Calculated properties

Formula; Space group; System; Theory; Remark; Result
TiNbRu2; P4/mmm; -; DFT-PBEsol; -; min. optical phonon freq. at Γ (imag. as negative) 142.2 cm-1
tetragonal Th3Ge2; P4/mbm, No. 127; -0.75% biaxial strain in the (001) plane; DFT (r2SCAN); -; min. optical phonon freq. at Γ (imag. as negative) 64.51 cm-1
tetragonal WSi2; I4/mmm; +2.4% uniaxial strain along [110], other dimensions held; PET-OMAD-S (machine-learned potential); -; min. optical phonon freq. at Γ (imag. as negative) 224.0 cm-1
orthorhombic ordered Ge0.5Si0.5O2; Cmmm, No. 65; at 1.5 GPa; DFT-PBEsol; -; "min. optical phonon freq. at Γ (imag. as negative) 179.3 cm-1; mean high-frequency relative permittivity 3.869"
BiTeBr; P63mc; on the lattice of BiTeCl; r²SCAN+D3(BJ); -; min. optical phonon freq. at Γ (imag. as negative) 24.81 cm-1
InBN2; R3m; -; PET-OMAD-S (machine-learned potential); -; min. optical phonon freq. at Γ (imag. as negative) 192.8 cm-1
CdCl2; -; sheet; DFT-PBE; -; min. optical phonon freq. at Γ (imag. as negative) 117.5 cm-1
orthorhombic Li2GeO3; Cmc21, No. 36; +0.5% biaxial strain in the (010) plane; DFT-PBE; -; min. optical phonon freq. at Γ (imag. as negative) 149.8 cm-1
trigonal PbSi3C2Ge2; P3m1, No. 156; -; DFT (r2SCAN); -; min. optical phonon freq. at Γ (imag. as negative) 55.57 cm-1
orthorhombic MnInSr2O5F; Pmmm, No. 47; -; DFT-PBEsol; not the ground state; min. optical phonon freq. at Γ (imag. as negative) -231.3 cm-1
AgCuAl2; Pmm2; -; PET-MAD-S 1.6 (machine-learned potential); -; min. optical phonon freq. at Γ (imag. as negative) 82.72 cm-1
rhombohedral Ga2InScO6; R3, No. 146; -; MACE-MPA-0 (machine-learned potential); -; min. optical phonon freq. at Γ (imag. as negative) 139.8 cm-1
MoSe2; -; sheet; DFT (r2SCAN); -; min. optical phonon freq. at Γ (imag. as negative) 167.2 cm-1
CdI2-type PtSe2; -; +1.5% shear strain between [1-100] and [0001]; PBE+D3(BJ); -; min. optical phonon freq. at Γ (imag. as negative) 159.9 cm-1
tetragonal ordered In0.875Al0.125P; P-42m, No. 111; -; PET-OMat-S (machine-learned potential); -; min. optical phonon freq. at Γ (imag. as negative) 59.92 cm-1
Ta2S5; Pmmn; -; DFT-PBEsol; -; min. optical phonon freq. at Γ (imag. as negative) 25.66 cm-1